Simulation summary

r2SCAN+rVV10 run on tetragonal Cd2AsBr (space group I-42d) finished: volume per atom = 30.6 Å3/atom
Boltzmann equation in r2SCAN run on thoreaulite (Ta2SnO6), temperature: 300 finished: orientationally averaged κ_lat at room temperature from r2SCAN = 3.2 W/m-K, lowest directional κL at room temperature (r2SCAN, phonon BTE) = 2.57 W/m-K, lattice thermal conductivity anisotropy ratio κ_max/κ_min at room temperature (BTE, r2SCAN) = 1.65, mode-averaged phonon linewidth normalized by frequency at room temperature with the r2SCAN meta-GGA = 3.1 %, coherence fraction κC/(κP + κC) at room temperature from r2SCAN BTE calculations = 14.80 %
r2SCAN run on tetragonal Al4PtPd3 (space group I4/mmm) finished: median-to-maximum ratio of the plasma frequencies along the three principal axes = 1, solar absorptivity of a planar surface = 27 %, light transmittance τv of a layer of thickness 10 nm under daylight illumination = 67 %, −ε1/ε2 at 800 nm = 6.18, reflectivity R(λ = 800 nm) = 93 %, 800 nm reflectivity contrast between light polarizations = 1 points
optB86b-vdW run on trigonal Ta2BS2 (space group P-3m1) finished: crystal density = 8.79 g cm⁻³, formation energy ΔEcp relative to the most competing phases = 61 meV per atom, electronic density of states at the Fermi level N(EF) = 0.30 per eV per atom